Relaxed structures from a DFT study of the reaction O-H* + Ta(NMe2)5 → O-Ta(NMe2)4* + HNMe2 (first ligand exchange) on hydroxylated monoclinic ZrO2(-111), with 2.3 terminal OH, 2.3 bridging OH and 2.3 H2O per nm²

They can include metastable forms and reference structures, such as a clean host or a free molecule. Learned potentials proposed many of the starting structures, and made any amorphous part.

A slab (C10H54N5O84TaZr36), relaxed in r2SCAN+rVV10 with the first 54 atoms held:
190
Lattice="11.9703 0 0 -4.9808 11.1149 0 0 0 30" pbc="T T F"
H 5.86 0.413 6.001
H 0.212 4.119 6
H 6.529 7.819 6
H 2.756 1.686 6.136
H 9.077 5.382 6.142
H 3.428 9.094 6.138
O 3.111 2.58 6.241
H 2.304 3.185 6.204
O -2.541 6.278 6.242
H 8.622 6.88 6.203
O 3.781 9.988 6.242
H 2.974 10.592 6.203
O 6.649 0.411 6.551
O 0.999 4.117 6.552
O 7.317 7.815 6.551
H 7.423 2.475 6.791
H 1.771 6.178 6.793
H -3.879 9.885 6.791
O 7.936 3.178 7.227
O 2.284 6.882 7.227
O -3.366 10.587 7.227
O 10.723 0.509 7.805
O 5.073 4.215 7.805
O -0.578 7.92 7.805
O 4.259 0.51 7.94
O -1.391 4.214 7.941
O 4.928 7.92 7.941
Zr 9.599 2.321 8.351
Zr 3.822 2.596 8.441
Zr 3.948 6.026 8.35
Zr -1.828 6.301 8.441
Zr -1.702 9.731 8.35
Zr 4.492 10.006 8.441
O 8.315 0.715 8.514
O 2.665 4.42 8.515
O -2.986 8.125 8.513
Zr 6.312 0.16 8.611
O 1.773 2 8.566
Zr 0.662 3.865 8.612
O 8.094 5.705 8.568
Zr 6.982 7.569 8.611
O 2.442 9.41 8.565
Zr 0.514 0.441 8.912
Zr 6.833 4.146 8.912
Zr 1.183 7.851 8.912
O 5.869 2.146 9.228
O 0.219 5.851 9.228
O 6.539 9.556 9.228
O -0.573 2.288 9.497
O 5.747 5.994 9.497
O 0.096 9.698 9.497
O 8.567 3.174 9.825
O 2.917 6.88 9.825
O -2.733 10.584 9.825
O 3.774 2.895 10.498
O -1.881 6.595 10.492
O 4.438 10.301 10.493
O 6.675 0.211 10.88
O 1.022 3.899 10.88
O 7.344 7.603 10.878
O 0.221 0.336 11.046
O 0.888 7.745 11.047
O 6.544 4.033 11.052
Zr 5.517 2.044 11.408
Zr -0.135 5.745 11.399
Zr 6.184 9.452 11.396
O 4.245 0.459 11.644
Zr -0.259 2.345 11.66
O -1.405 4.16 11.669
Zr 6.067 6.045 11.658
O 4.923 7.866 11.669
Zr 0.41 9.759 11.657
O 9.728 1.736 11.831
O 4.087 5.437 11.833
Zr 2.937 7.261 11.841
O -1.564 9.144 11.841
Zr -2.712 10.968 11.844
Zr 8.586 3.547 11.858
Zr 8.465 0.155 12.081
Zr 2.825 3.853 12.08
Zr -2.829 7.555 12.075
O 1.783 1.86 12.449
O 2.453 9.277 12.434
O 8.114 5.553 12.458
O 1.66 5.699 12.601
O -3.989 9.408 12.604
O 7.299 1.996 12.657
O 4.58 2.995 13.002
O -1.082 6.705 12.979
O 5.241 10.427 12.972
O -0.27 2.685 13.696
O 6.07 6.366 13.686
O 0.417 10.139 13.684
O 8.891 3.589 14.029
O 3.253 7.318 13.982
O -2.383 11.018 14.001
O 8.122 0.049 14.238
O 2.459 3.752 14.232
O -3.183 7.452 14.229
Zr 1.499 1.757 14.585
Zr 7.82 5.449 14.599
Zr 2.17 9.16 14.569
Zr -3.625 9.434 14.849
O 0.254 0.188 14.937
Zr 7.645 1.996 14.929
Zr 2.018 5.732 14.853
O 0.911 7.591 14.9
O 6.341 8.884 14.914
O 0.009 5.167 14.954
Zr -1.134 7.006 15.024
Zr 5.198 10.707 15.012
O 5.681 1.464 15.053
Zr 4.51 3.321 15.056
O 6.582 3.873 15.058
Zr 5.047 7.288 15.14
Zr -1.276 3.579 15.171
Zr -0.604 10.978 15.184
O 4.07 5.403 15.506
O 9.708 1.669 15.593
O -1.583 9.085 15.551
O 3.947 9.096 15.648
O 3.259 1.7 15.67
O -2.385 5.404 15.684
O 6.735 6.504 16.242
O 1.078 10.074 16.219
O 0.409 2.737 16.271
H 7.241 7.234 16.648
H 0.92 3.454 16.689
H 1.595 10.71 16.754
O 1.693 5.446 16.914
O -3.982 9.133 16.911
O 7.509 1.329 17.108
H 8.457 1.153 17.225
O 4.928 3.326 17.246
O -0.412 7.015 17.231
O 5.889 10.658 17.22
H 8.372 3.455 17.298
H 0.388 6.406 17.273
H -0.048 7.907 17.333
H 6.711 10.07 17.251
H 11.181 0.441 17.405
H 2.492 5.43 17.45
H 5.691 3.857 17.51
H -3.194 9.125 17.463
H 7.446 4.916 17.671
H 3.355 0.66 17.811
H 5.018 2.482 17.816
H 2.412 8.771 17.901
H 3.664 10.022 17.976
C 8.053 4.112 18.108
H -0.25 10.635 18.057
C 4.1 0.276 18.529
H 9.926 2.572 18.471
H 8.951 4.605 18.513
C 2.93 9.481 18.565
H 3.266 2.704 19.039
N 4.914 1.361 19.059
N 7.338 3.371 19.126
N 1.994 10.373 19.21
H 11.089 1.517 19.275
H 3.477 8.875 19.305
H -1.458 10.886 19.319
Ta 7.054 1.318 19.374
C 10.117 2.019 19.39
H 0.607 8.791 19.466
N 9.072 1.056 19.676
C 4.011 2.298 19.736
H 6.432 5.17 19.771
H 5.375 10.504 19.942
C 1.12 9.577 20.046
H 10.248 2.76 20.197
H 4.566 3.133 20.161
C 7.02 4.332 20.178
H 3.453 1.807 20.543
H 0.358 10.179 20.533
C 4.646 11.109 20.498
H 7.931 4.773 20.612
H 1.692 9.059 20.833
H 3.858 10.457 20.872
H 6.448 3.872 20.979
H 10.152 0.418 21.367
N 6.744 1.491 21.351
H 4.812 0.672 21.541
H 8.631 2.368 21.702
C 5.586 1.134 22.145
C 7.773 1.992 22.253
H 5.153 2.014 22.644
H 5.87 0.425 22.935
H 8.11 1.205 22.94
H 7.376 2.811 22.871

A slab (C10H54N5O84TaZr36), relaxed in r2SCAN+rVV10 with the first 54 atoms held:
190
Lattice="11.9703 0 0 -4.9808 11.1149 0 0 0 30" pbc="T T F"
H 5.86 0.413 6.001
H 0.212 4.119 6
H 6.529 7.819 6
H 2.756 1.686 6.136
H 9.077 5.382 6.142
H 3.428 9.094 6.138
O 3.111 2.58 6.241
H 2.304 3.185 6.204
O -2.541 6.278 6.242
H 8.622 6.88 6.203
O 3.781 9.988 6.242
H 2.974 10.592 6.203
O 6.649 0.411 6.551
O 0.999 4.117 6.552
O 7.317 7.815 6.551
H 7.423 2.475 6.791
H 1.771 6.178 6.793
H -3.879 9.885 6.791
O 7.936 3.178 7.227
O 2.284 6.882 7.227
O -3.366 10.587 7.227
O 10.723 0.509 7.805
O 5.073 4.215 7.805
O -0.578 7.92 7.805
O 4.259 0.51 7.94
O -1.391 4.214 7.941
O 4.928 7.92 7.941
Zr 9.599 2.321 8.351
Zr 3.822 2.596 8.441
Zr 3.948 6.026 8.35
Zr -1.828 6.301 8.441
Zr -1.702 9.731 8.35
Zr 4.492 10.006 8.441
O 8.315 0.715 8.514
O 2.665 4.42 8.515
O -2.986 8.125 8.513
Zr 6.312 0.16 8.611
O 1.773 2 8.566
Zr 0.662 3.865 8.612
O 8.094 5.705 8.568
Zr 6.982 7.569 8.611
O 2.442 9.41 8.565
Zr 0.514 0.441 8.912
Zr 6.833 4.146 8.912
Zr 1.183 7.851 8.912
O 5.869 2.146 9.228
O 0.219 5.851 9.228
O 6.539 9.556 9.228
O -0.573 2.288 9.497
O 5.747 5.994 9.497
O 0.096 9.698 9.497
O 8.567 3.174 9.825
O 2.917 6.88 9.825
O -2.733 10.584 9.825
O 3.771 2.891 10.491
O -1.879 6.599 10.504
O 4.441 10.3 10.492
O 6.674 0.199 10.875
O 1.021 3.912 10.885
O 7.348 7.604 10.886
O 0.22 0.331 11.048
O 6.54 4.04 11.047
O 0.893 7.743 11.05
Zr 5.518 2.039 11.4
Zr -0.15 5.757 11.416
Zr 6.192 9.452 11.401
O 4.248 0.459 11.656
Zr -0.256 2.347 11.658
O -1.405 4.161 11.662
Zr 6.066 6.049 11.66
O 4.921 7.869 11.657
Zr 0.412 9.756 11.662
O 9.737 1.736 11.838
Zr 8.586 3.555 11.847
O 4.079 5.442 11.833
Zr 2.945 7.273 11.835
O -1.562 9.142 11.84
Zr -2.712 10.961 11.845
Zr 8.472 0.151 12.073
Zr 2.825 3.847 12.066
Zr -2.817 7.552 12.106
O 1.785 1.857 12.438
O 2.455 9.274 12.443
O 8.104 5.56 12.456
O 7.306 1.998 12.609
O 1.663 5.707 12.63
O -3.985 9.4 12.614
O 4.567 3.007 12.983
O -1.075 6.699 13.02
O 5.238 10.415 12.979
O -0.249 2.701 13.69
O 6.049 6.378 13.692
O 0.415 10.109 13.689
O 8.902 3.599 14.004
O 3.259 7.322 13.982
O -2.392 11.03 13.998
O 8.116 0.049 14.228
O 2.46 3.74 14.229
O -3.191 7.435 14.263
Zr 1.499 1.739 14.581
Zr 7.817 5.454 14.594
Zr 2.163 9.174 14.585
Zr 2.019 5.735 14.787
O 0.244 0.176 14.923
O 5.649 1.48 14.945
Zr 7.66 2.022 14.87
O 6.324 8.87 14.935
Zr -3.626 9.426 14.865
Zr 4.505 3.299 15.033
O 6.556 3.895 14.956
O 0.04 5.159 15.008
O 0.933 7.586 14.982
Zr 5.186 10.71 15.026
Zr -1.131 7 15.131
Zr -1.277 3.565 15.167
Zr 5.04 7.293 15.159
Zr -0.613 10.991 15.174
O -1.573 9.093 15.505
O 9.712 1.675 15.556
O 3.992 5.395 15.575
O 3.253 1.695 15.694
O -2.38 5.363 15.687
O 3.932 9.104 15.673
O 1.09 10.177 16.231
O 0.378 2.663 16.274
O 6.696 6.435 16.261
H 7.202 7.148 16.696
H 1.589 10.886 16.68
H 0.889 3.306 16.787
O 7.304 1.71 16.923
O -3.96 9.104 16.893
O 1.605 5.449 16.998
O 5.194 3.289 17.248
H -0.038 7.953 17.214
O 5.901 10.677 17.233
H 5.988 2.673 17.288
H 0.787 5.986 17.265
O -0.484 7.093 17.304
H 6.696 10.061 17.266
H 11.25 0.448 17.365
H 5.561 4.174 17.384
H 8.086 1.702 17.484
H 2.005 7.744 17.454
H -3.185 9.027 17.468
H 2.266 5.587 17.687
H -2.953 6.85 17.748
H 2.718 9.238 18.016
H 8.572 5.189 18.145
H -2.121 10.743 18.099
H -0.407 10.263 18.284
C 2.278 8.294 18.354
C 8.739 6.193 18.568
C -1.361 10.358 18.805
H 3.092 7.741 18.858
H 0.999 3.766 18.962
H -0.705 4.289 18.951
H 7.77 6.532 18.974
N 1.145 8.512 19.221
H -3.845 9.489 19.33
N -1.748 9.083 19.377
C 0.224 4.311 19.524
H 1.751 10.517 19.529
H 3.725 0.028 19.573
H 2.717 5.265 19.634
N -2.214 6.197 19.58
Ta -0.554 7.384 19.659
N 0.628 5.676 19.79
C -3.043 9.219 20.032
C 1.464 9.621 20.104
H 9.155 4.293 20.28
C 1.967 5.67 20.342
H 0.068 3.737 20.453
H -3.319 8.288 20.526
H 2.273 6.675 20.633
C 9.371 5.306 20.654
H 0.622 9.892 20.735
H 2.313 9.379 20.765
H -3.025 10.015 20.792
H 2.039 5.022 21.229
H 8.456 5.662 21.154
H -1.818 5.223 21.407
N -0.515 7.62 21.658
H -1.18 9.621 21.718
H 0.155 5.684 22.152
C -0.916 8.811 22.39
C -0.088 6.628 22.63
H -1.781 8.604 23.036
H -0.102 9.155 23.043
H 0.795 6.974 23.187
H -0.881 6.447 23.371

A slab (C10H54N5O84TaZr36), relaxed in r2SCAN+rVV10 with the first 54 atoms held:
190
Lattice="11.9703 0 0 -4.9808 11.1149 0 0 0 30" pbc="T T F"
H 5.86 0.413 6.001
H 0.212 4.119 6
H 6.529 7.819 6
H 2.756 1.686 6.136
H 9.077 5.382 6.142
H 3.428 9.094 6.138
O 3.111 2.58 6.241
H 2.304 3.185 6.204
O -2.541 6.278 6.242
H 8.622 6.88 6.203
O 3.781 9.988 6.242
H 2.974 10.592 6.203
O 6.649 0.411 6.551
O 0.999 4.117 6.552
O 7.317 7.815 6.551
H 7.423 2.475 6.791
H 1.771 6.178 6.793
H -3.879 9.885 6.791
O 7.936 3.178 7.227
O 2.284 6.882 7.227
O -3.366 10.587 7.227
O 10.723 0.509 7.805
O 5.073 4.215 7.805
O -0.578 7.92 7.805
O 4.259 0.51 7.94
O -1.391 4.214 7.941
O 4.928 7.92 7.941
Zr 9.599 2.321 8.351
Zr 3.822 2.596 8.441
Zr 3.948 6.026 8.35
Zr -1.828 6.301 8.441
Zr -1.702 9.731 8.35
Zr 4.492 10.006 8.441
O 8.315 0.715 8.514
O 2.665 4.42 8.515
O -2.986 8.125 8.513
Zr 6.312 0.16 8.611
O 1.773 2 8.566
Zr 0.662 3.865 8.612
O 8.094 5.705 8.568
Zr 6.982 7.569 8.611
O 2.442 9.41 8.565
Zr 0.514 0.441 8.912
Zr 6.833 4.146 8.912
Zr 1.183 7.851 8.912
O 5.869 2.146 9.228
O 0.219 5.851 9.228
O 6.539 9.556 9.228
O -0.573 2.288 9.497
O 5.747 5.994 9.497
O 0.096 9.698 9.497
O 8.567 3.174 9.825
O 2.917 6.88 9.825
O -2.733 10.584 9.825
O 3.773 2.891 10.498
O -1.881 6.593 10.49
O 4.438 10.299 10.496
O 6.675 0.212 10.882
O 1.022 3.897 10.881
O 7.342 7.605 10.878
O 0.221 0.336 11.046
O 0.888 7.744 11.045
O 6.543 4.031 11.052
Zr 5.516 2.044 11.407
Zr -0.135 5.745 11.399
Zr 6.183 9.453 11.4
O 4.244 0.46 11.648
Zr -0.259 2.344 11.663
O -1.403 4.16 11.673
Zr 6.066 6.043 11.656
O 4.923 7.866 11.676
Zr 0.409 9.758 11.655
O 9.726 1.737 11.827
O 4.086 5.435 11.83
Zr 2.937 7.259 11.841
O -1.565 9.146 11.84
Zr -2.713 10.97 11.846
Zr 8.588 3.548 11.857
Zr 8.467 0.153 12.086
Zr 2.823 3.849 12.082
Zr -2.829 7.557 12.072
O 2.452 9.274 12.432
O 1.78 1.859 12.457
O 8.114 5.555 12.451
O 1.66 5.699 12.6
O -3.989 9.41 12.606
O 7.3 1.995 12.661
O 4.581 2.993 13.003
O -1.08 6.711 12.974
O 5.245 10.436 12.982
O -0.28 2.664 13.7
O 6.067 6.35 13.683
O 0.413 10.136 13.682
O 8.888 3.597 14.022
O 3.25 7.316 13.981
O -2.394 11.016 14.005
O 8.118 0.042 14.238
O 2.458 3.749 14.231
O -3.183 7.447 14.224
Zr 1.49 1.755 14.601
Zr 7.819 5.447 14.596
Zr 2.167 9.16 14.566
Zr 2.016 5.732 14.849
Zr -3.631 9.427 14.849
Zr 7.644 1.999 14.91
O 0.004 5.171 14.937
O 0.909 7.591 14.906
O 6.337 8.872 14.884
O 0.253 0.174 14.991
Zr -1.136 7.003 15.02
Zr 5.207 10.712 15.028
O 5.68 1.461 15.06
Zr 4.508 3.317 15.055
O 6.581 3.871 15.058
Zr 5.048 7.285 15.131
Zr -1.275 3.577 15.176
Zr -0.61 10.976 15.179
O 4.065 5.398 15.506
O 9.691 1.673 15.575
O -1.587 9.086 15.554
O 3.943 9.093 15.649
O 3.258 1.699 15.675
O -2.384 5.404 15.684
O 6.731 6.501 16.24
O 1.072 10.078 16.218
O 0.426 2.777 16.251
H 7.243 7.237 16.633
H 0.932 3.499 16.668
H 1.588 10.734 16.729
O 1.686 5.441 16.91
O -3.992 9.042 16.904
O 7.531 1.32 17.117
H 8.492 1.198 17.196
O -0.42 7.017 17.234
O 5.888 10.543 17.226
O 4.947 3.334 17.25
H 8.389 3.447 17.276
H 0.378 6.407 17.276
H -0.055 7.91 17.326
H 6.709 9.956 17.273
H 2.486 5.409 17.445
H 5.708 3.882 17.487
H -3.199 9.045 17.45
H 7.483 4.915 17.677
H 3.42 9.986 17.732
H 5.064 2.497 17.816
H 3.401 0.656 17.873
H 2.31 8.665 18
H 5.294 10.315 17.95
C 8.094 4.103 18.095
H -0.211 10.625 18.121
H 9.941 2.58 18.485
H 9.005 4.589 18.48
C 2.872 9.463 18.51
C 4.15 0.276 18.588
H 11.126 1.409 19.031
N 4.979 1.364 19.093
H 3.333 2.71 19.071
N 7.4 3.363 19.127
H 3.593 8.957 19.176
N 2 10.356 19.223
C 10.204 1.93 19.317
Ta 7.112 1.31 19.359
H -1.404 10.907 19.394
N 9.143 0.983 19.616
H 0.637 8.78 19.606
C 4.089 2.318 19.764
H 6.51 5.167 19.78
H 5.5 10.483 20.013
C 1.192 9.575 20.134
H 10.444 2.573 20.181
H 4.653 3.161 20.161
C 7.098 4.327 20.181
C 4.697 11.07 20.489
H 3.544 1.846 20.589
H 8.016 4.763 20.604
H 0.467 10.188 20.661
H 3.913 10.392 20.822
H 1.815 9.07 20.892
H 6.533 3.871 20.99
N 6.857 1.498 21.344
H 10.136 0.405 21.383
H 4.91 0.73 21.587
H 8.768 2.341 21.64
C 5.704 1.189 22.166
C 7.909 2.003 22.215
H 5.299 2.091 22.648
H 7.542 2.851 22.81
H 8.236 1.232 22.923
H 5.986 0.494 22.97

A slab (C10H54N5O84TaZr36), relaxed in r2SCAN+rVV10 with the first 54 atoms held:
190
Lattice="11.9703 0 0 -4.9808 11.1149 0 0 0 30" pbc="T T F"
H 5.86 0.413 6.001
H 0.212 4.119 6
H 6.529 7.819 6
H 2.756 1.686 6.136
H 9.077 5.382 6.142
H 3.428 9.094 6.138
O 3.111 2.58 6.241
H 2.304 3.185 6.204
O -2.541 6.278 6.242
H 8.622 6.88 6.203
O 3.781 9.988 6.242
H 2.974 10.592 6.203
O 6.649 0.411 6.551
O 0.999 4.117 6.552
O 7.317 7.815 6.551
H 7.423 2.475 6.791
H 1.771 6.178 6.792
H -3.879 9.885 6.791
O 7.936 3.178 7.227
O 2.284 6.882 7.227
O -3.366 10.587 7.227
O 10.723 0.509 7.805
O 5.073 4.215 7.805
O -0.578 7.92 7.805
O 4.259 0.51 7.94
O -1.391 4.214 7.941
O 4.928 7.92 7.941
Zr 9.599 2.321 8.351
Zr 3.822 2.596 8.441
Zr 3.948 6.026 8.35
Zr -1.828 6.301 8.441
Zr -1.702 9.731 8.35
Zr 4.492 10.006 8.441
O 8.315 0.715 8.514
O 2.665 4.42 8.515
O -2.986 8.125 8.513
Zr 6.312 0.16 8.612
O 1.773 2 8.566
Zr 0.662 3.864 8.612
O 8.094 5.704 8.568
Zr 6.982 7.569 8.612
O 2.442 9.41 8.565
Zr 0.514 0.441 8.912
Zr 6.834 4.146 8.912
Zr 1.183 7.85 8.912
O 5.869 2.146 9.228
O 0.219 5.851 9.228
O 6.539 9.556 9.228
O -0.573 2.288 9.497
O 5.747 5.994 9.497
O 0.096 9.698 9.497
O 8.567 3.174 9.825
O 2.917 6.88 9.825
O -2.733 10.584 9.825
O 3.771 2.892 10.5
O -1.879 6.594 10.494
O 4.439 10.297 10.492
O 6.671 0.2 10.88
O 1.025 3.903 10.881
O 7.342 7.606 10.879
O 0.222 0.334 11.047
O 6.541 4.04 11.048
O 0.89 7.741 11.048
Zr 5.512 2.047 11.41
Zr -0.131 5.745 11.4
Zr 6.186 9.451 11.398
O 4.248 0.458 11.665
Zr -0.255 2.344 11.659
O -1.401 4.163 11.662
Zr 6.061 6.048 11.666
O 4.919 7.867 11.669
Zr 0.413 9.753 11.658
O 9.734 1.737 11.831
Zr 8.588 3.558 11.845
O 4.083 5.44 11.833
Zr 2.939 7.259 11.847
O -1.567 9.142 11.832
Zr -2.712 10.964 11.844
Zr 8.47 0.152 12.069
Zr 2.826 3.85 12.089
Zr -2.83 7.556 12.074
O 2.456 9.265 12.445
O 1.787 1.856 12.45
O 8.104 5.564 12.452
O 7.31 2.002 12.612
O 1.66 5.699 12.616
O -3.993 9.404 12.61
O 4.575 3.014 13.003
O -1.077 6.709 12.986
O 5.246 10.426 12.976
O -0.257 2.689 13.69
O 6.052 6.377 13.702
O 0.41 10.092 13.688
O 8.907 3.606 14.002
O 3.257 7.311 14.01
O -2.395 11.005 13.996
O 8.117 0.044 14.215
O 2.462 3.739 14.246
O -3.183 7.449 14.23
Zr 1.5 1.745 14.589
Zr 7.814 5.453 14.593
Zr 2.162 9.163 14.586
O 5.659 1.46 14.934
Zr 7.664 2.012 14.86
Zr 2.019 5.72 14.859
O 6.323 8.879 14.936
Zr -3.635 9.427 14.854
O 0.25 0.181 14.962
O 6.581 3.879 15.001
O 0.009 5.171 14.957
Zr -1.137 7.001 15.028
O 0.917 7.592 14.958
Zr 5.181 10.712 15.016
Zr 4.523 3.303 15.073
Zr -1.277 3.574 15.16
Zr 5.042 7.283 15.18
Zr -0.606 10.985 15.162
O 9.719 1.678 15.557
O 4.067 5.366 15.551
O -1.591 9.081 15.563
O 3.247 1.668 15.684
O -2.389 5.393 15.696
O 3.931 9.123 15.669
O 6.765 6.491 16.243
O 0.4 2.731 16.277
O 1.073 10.145 16.265
H 7.275 7.226 16.639
H 0.916 3.451 16.685
H 1.591 10.885 16.653
O 7.34 1.519 16.894
O 1.685 5.411 16.922
O -3.996 9.092 16.915
O 5.168 3.028 17.238
H 11.249 0.467 17.332
H 6.004 2.493 17.295
H 0.374 6.387 17.279
O -0.423 6.998 17.262
H -0.05 7.889 17.335
H 6.677 10.076 17.277
O 5.886 10.696 17.257
H 8.161 1.476 17.393
H 2.511 5.399 17.419
H 3.452 7.321 17.434
H -3.191 9.066 17.441
H 7.094 4.761 17.771
H 5.176 7.566 17.902
H 5.03 3.503 18.099
H 8.713 5.184 18.332
C 4.141 7.554 18.263
H 8.135 3.512 18.478
C 7.83 4.567 18.552
H 3.898 8.582 18.566
H 3.077 2.711 18.814
H 2.684 4.407 19.134
H 1.878 6.54 19.308
N 4.005 6.611 19.345
C 3.177 3.529 19.542
H 5.013 1.738 19.623
H 7.978 8.701 19.567
H 8.416 6.991 19.696
N 4.576 3.803 19.841
N 7.288 4.843 19.863
C 2.711 6.742 19.996
H 5.83 9.447 20.003
C 7.881 7.8 20.187
C 5.182 2.565 20.328
Ta 5.523 5.656 20.278
H 2.619 3.219 20.441
N 6.484 7.466 20.378
H 2.571 7.763 20.385
H 6.256 2.69 20.461
H 9.179 5.163 20.759
H 2.62 6.048 20.835
C 5.774 8.671 20.779
H 8.54 3.521 20.922
C 8.258 4.584 20.91
H 4.724 8.461 20.986
H -3.588 8.02 21.144
H 4.749 2.256 21.291
H 6.216 9.099 21.692
H 7.855 4.836 21.893
H 3.612 4.165 22.106
N 5.179 5.57 22.226
C 4.15 4.752 22.847
H 6.662 6.948 22.796
C 5.878 6.341 23.242
H 3.427 5.382 23.383
H 4.588 4.062 23.581
H 5.185 7.001 23.78
H 6.332 5.671 23.985

A slab (C8H47N4O84TaZr36), relaxed in r2SCAN+rVV10 with the first 54 atoms held:
180
Lattice="11.9703 0 0 -4.9808 11.1149 0 0 0 30" pbc="T T F"
H 5.86 0.413 6.001
H 0.212 4.119 6
H 6.529 7.819 6
H 2.756 1.686 6.136
H 9.077 5.382 6.142
H 3.428 9.094 6.138
O 3.111 2.58 6.241
H 2.304 3.185 6.204
O -2.541 6.278 6.242
H 8.622 6.88 6.203
O 3.781 9.988 6.242
H 2.974 10.592 6.203
O 6.649 0.411 6.551
O 0.999 4.117 6.552
O 7.317 7.815 6.551
H 7.423 2.475 6.791
H 1.771 6.178 6.793
H -3.879 9.885 6.791
O 7.936 3.178 7.227
O 2.284 6.882 7.227
O -3.366 10.587 7.227
O 10.723 0.509 7.805
O 5.073 4.215 7.805
O -0.578 7.92 7.805
O 4.259 0.51 7.94
O -1.391 4.214 7.941
O 4.928 7.92 7.941
Zr 9.599 2.321 8.351
Zr 3.822 2.596 8.441
Zr 3.948 6.026 8.35
Zr -1.828 6.301 8.441
Zr -1.702 9.731 8.35
Zr 4.492 10.006 8.441
O 8.315 0.715 8.514
O 2.665 4.42 8.515
O -2.986 8.125 8.513
Zr 6.312 0.16 8.611
O 1.773 2 8.566
Zr 0.662 3.865 8.612
O 8.094 5.705 8.568
Zr 6.982 7.569 8.611
O 2.442 9.41 8.565
Zr 0.514 0.441 8.912
Zr 6.833 4.146 8.912
Zr 1.183 7.851 8.912
O 5.869 2.146 9.228
O 0.219 5.851 9.228
O 6.539 9.556 9.228
O -0.573 2.288 9.497
O 5.747 5.994 9.497
O 0.096 9.698 9.497
O 8.567 3.174 9.825
O 2.917 6.88 9.825
O -2.733 10.584 9.825
O 3.772 2.894 10.501
O -1.878 6.598 10.491
O 4.439 10.299 10.491
O 6.672 0.203 10.884
O 1.026 3.904 10.882
O 7.343 7.606 10.875
O 0.22 0.336 11.047
O 6.543 4.037 11.049
O 0.889 7.743 11.047
Zr 5.507 2.048 11.411
Zr -0.129 5.746 11.399
Zr 6.188 9.449 11.395
O -1.404 4.163 11.647
O 4.247 0.457 11.661
Zr -0.258 2.348 11.659
Zr 6.063 6.048 11.658
O 4.919 7.867 11.663
Zr 0.411 9.755 11.664
O 9.732 1.735 11.838
Zr 8.592 3.559 11.844
O 4.086 5.44 11.833
Zr 2.936 7.258 11.846
O -1.564 9.144 11.838
Zr -2.712 10.964 11.846
Zr 8.469 0.145 12.07
Zr 2.828 3.857 12.094
Zr -2.829 7.557 12.071
O 1.785 1.86 12.447
O 8.107 5.564 12.446
O 2.454 9.264 12.445
O 7.309 1.997 12.628
O 1.659 5.704 12.614
O -3.993 9.406 12.603
O 4.58 3.005 13.008
O -1.082 6.702 12.982
O 5.237 10.411 12.975
O -0.26 2.713 13.69
O 6.059 6.384 13.688
O 0.412 10.106 13.698
O 8.915 3.61 14
O 3.261 7.304 14.006
O -2.388 11.005 14.002
O 8.114 0.034 14.224
O 2.47 3.765 14.242
O -3.188 7.458 14.225
Zr 1.491 1.757 14.569
Zr 7.817 5.46 14.586
Zr 2.17 9.154 14.587
Zr 7.657 2.019 14.835
O 0.243 0.188 14.913
Zr 2.021 5.721 14.881
O 0.916 7.588 14.934
O 6.332 8.882 14.944
Zr -3.63 9.433 14.854
O 5.675 1.453 14.996
O 6.587 3.877 14.956
O 0.012 5.166 14.976
Zr -1.135 7.009 15.023
Zr 5.185 10.705 15.012
Zr 4.542 3.301 15.087
Zr -1.282 3.581 15.178
Zr 5.046 7.285 15.16
Zr -0.605 10.975 15.187
O 9.706 1.665 15.537
O -1.583 9.075 15.549
O 3.251 1.706 15.621
O 4.076 5.387 15.591
O -2.393 5.413 15.673
O 3.935 9.1 15.695
O 6.732 6.469 16.243
O 0.397 2.705 16.275
O 1.092 10.097 16.256
H 0.905 3.413 16.71
H 7.238 7.186 16.667
H 1.59 10.81 16.697
O 7.45 1.514 16.95
O 1.669 5.44 16.942
O -3.976 9.176 16.922
H 8.362 1.321 17.206
O -0.442 6.999 17.246
O 5.926 10.774 17.228
H 11.302 0.544 17.261
O 5.231 3.205 17.275
H 0.36 6.39 17.282
H 6.714 10.145 17.267
H -0.082 7.89 17.354
H 3.918 1.281 17.455
H 5.261 4.157 17.452
H 2.46 5.448 17.488
H -3.182 9.177 17.466
H 9.839 4.105 17.648
H -0.947 10.644 17.879
H 8.377 5.796 18.076
C 4.015 0.572 18.271
H 9.631 2.465 18.344
C 9.445 3.527 18.504
N 8.04 3.817 18.701
H 2.315 10.528 18.72
H 3.077 0.642 18.849
Ta 6.554 2.383 18.768
C 7.907 5.252 18.902
H 4.066 10.72 18.943
H 6.86 5.546 18.957
N 5.173 0.861 19.066
H 3.744 3.044 19.447
H 10.054 3.849 19.363
C 3.083 10.889 19.403
N 7.862 1.181 19.716
H 8.411 5.577 19.825
H 0.111 10.11 20.072
N 5.666 3.505 20.182
C 5.109 0.076 20.285
C 4.216 3.559 20.282
H 3.867 4.603 20.285
H 3.04 10.276 20.314
H 9.781 1.297 20.599
H 4.186 0.302 20.84
C 8.735 1.565 20.808
H 5.955 0.289 20.935
H 8.686 2.636 20.991
H 3.864 3.101 21.217
H 7.338 4.217 21.235
C 6.253 4.256 21.271
H 5.947 5.313 21.253
H 8.449 1.046 21.734
H 5.928 3.844 22.237
